Calculated properties

Compound, Symmetry, Case, experiment, Functional, Remark, Result
hexagonal TiNbCo6, P-6m2, -, -, revTPSS, -, D(E) averaged from about 0.2 eV below to about 0.2 eV above E_F 0.935 states/eV per atom; largest atomic spin magnetic moment 0.001 Bohr magnetons
InGaNSb, P3m1, +1% biaxial strain in the (0001) plane, -, GGA-PBEsol, -, D(E) averaged from about 0.2 eV below to about 0.2 eV above E_F 0.206 states/eV per atom; strain energy 1.545 meV/atom; avg. in-plane stress (+ = tension) 1.252 GPa
FeS, -, sheet, -, r²SCAN, -, D(E) averaged from about 0.2 eV below to about 0.2 eV above E_F 0.462 states/eV per atom
orthorhombic TiVP2, Imm2, -, -, r²SCAN, -, D(E) averaged from about 0.2 eV below to about 0.2 eV above E_F 0.557 states/eV per atom; mean carrier speed at the Fermi energy 2.119 10⁵ m/s; spin polarization near E_F -40.35 %; largest atomic spin magnetic moment 0.601 Bohr magnetons
FeSi, P63/mmc, started as wurtzite, -, GGA-PBE, -, D(E) averaged from about 0.2 eV below to about 0.2 eV above E_F 1.023 states/eV per atom; mean carrier speed at the Fermi energy 2.780 10⁵ m/s; spin polarization near E_F -52.90 %; largest atomic spin magnetic moment 1.592 Bohr magnetons; E − E(P213) 737.1 meV/atom
orthorhombic Ta2CoCu, Amm2, -, -, TPSS, -, D(E) averaged from about 0.2 eV below to about 0.2 eV above E_F 0.972 states/eV per atom; mean carrier speed at the Fermi energy 1.912 10⁵ m/s
PdPb2, I4/mcm, +1% biaxial strain in the (001) plane, -, optB86b-vdW, -, D(E) averaged from about 0.2 eV below to about 0.2 eV above E_F 0.491 states/eV per atom; strain energy 1.748 meV/atom; avg. in-plane stress (+ = tension) 1.177 GPa
PrTiO2S, P4/mmm, -, -, LAK, not the ground state, D(E) averaged from about 0.2 eV below to about 0.2 eV above E_F 0.796 states/eV per atom; spin polarization near E_F 68.01 %; largest atomic spin magnetic moment 2.181 Bohr magnetons
cubic perovskite BaMoO3, -, -, shear modulus = 94 GPa (cubic perovskite), r²SCAN, -, D(E) averaged from about 0.2 eV below to about 0.2 eV above E_F 0.379 states/eV per atom; modulus of rigidity (Hill average) 93.44 GPa; isotropic Young's modulus in the Voigt–Reuss–Hill (VRH) scheme 241.6 GPa; C11 319.6 GPa; C12 131.7 GPa; C44 93.13 GPa
TaVSe5, I4mm, -, -, GGA-PBEsol, -, D(E) averaged from about 0.2 eV below to about 0.2 eV above E_F 0.660 states/eV per atom; spin polarization near E_F 4.72 %; largest atomic spin magnetic moment 0.171 Bohr magnetons
rhombohedral Li2NbOsS6, R-3, pressurized to 2 GPa, -, DFT-LDA, -, D(E) averaged from about 0.2 eV below to about 0.2 eV above E_F 0.706 states/eV per atom
hexagonal TiOsP, P-62m, -, -, GGA-PBE, "doubtful: the average over energy may be far from the value at the Fermi level itself, and can even change the other way", D(E) averaged from about 0.2 eV below to about 0.2 eV above E_F 0.710 states/eV per atom
rhombohedral ZnGeAs2, R3m, -, -, PBE+rVV10L, -, D(E) averaged from about 0.2 eV below to about 0.2 eV above E_F 0.170 states/eV per atom; mean carrier speed at the Fermi energy 4.577 10⁵ m/s; E − E(I-42d) 57.81 meV/atom
Bi-IV, -, +0.75% (100) biaxial strain, -, GGA-PBEsol, -, D(E) averaged from about 0.2 eV below to about 0.2 eV above E_F 0.528 states/eV per atom; avg. in-plane stress (+ = tension) 0.634 GPa
CsCl-type SmCd, Pm-3m, -, -, GGA-PBEsol, -, D(E) averaged from about 0.2 eV below to about 0.2 eV above E_F 4.360 states/eV per atom; mean carrier speed at the Fermi energy 0.839 10⁵ m/s; spin polarization near E_F 87.25 %; largest atomic spin magnetic moment 5.506 Bohr magnetons
ZrCrN2, P4/mmm, -, -, PW91, -, D(E) averaged from about 0.2 eV below to about 0.2 eV above E_F 0.348 states/eV per atom; mean carrier speed at the Fermi energy 5.832 10⁵ m/s; spin polarization near E_F 15.45 %; largest atomic spin magnetic moment 2.579 Bohr magnetons
trigonal Ge5Si2C, P3m1, uniaxial strain ε = +1.5% along [11-20], -, GFN1-xTB (tight binding), -, D(E) averaged from about 0.2 eV below to about 0.2 eV above E_F 0.104 states/eV per atom; strain energy 0.567 meV/atom; uniaxial stress σ (positive in tension) 0.719 GPa
orthorhombic Si4C3Ge, Pmm2, -, -, DFT-LDA, -, D(E) averaged from about 0.2 eV below to about 0.2 eV above E_F 0.115 states/eV per atom
tetragonal Zr2Pd3AlCl2, I-4m2, pressurized to 0.5 GPa, -, r2SCAN+D3(BJ)-ATM, -, D(E) averaged from about 0.2 eV below to about 0.2 eV above E_F 0.466 states/eV per atom
antiperovskite Sc3BPb, -, -, -, WC, -, D(E) averaged from about 0.2 eV below to about 0.2 eV above E_F 0.275 states/eV per atom
cubic La2CoTiO6, Fm-3m, -, -, GGA-PBE, not the ground state; doubtful, D(E) averaged from about 0.2 eV below to about 0.2 eV above E_F 0.503 states/eV per atom; spin polarization near E_F -82.41 %
rhombohedral Al4C2Ge, R3m, -, -, DFT-LDA, -, D(E) averaged from about 0.2 eV below to about 0.2 eV above E_F 0.265 states/eV per atom
orthorhombic PdNiGe2, Pmn21, -, -, optB86b-vdW, -, D(E) averaged from about 0.2 eV below to about 0.2 eV above E_F 0.290 states/eV per atom
tetragonal CuSiP2, I-42d, +1.2% (001) biaxial strain, -, DFT-LDA, -, D(E) averaged from about 0.2 eV below to about 0.2 eV above E_F 0.559 states/eV per atom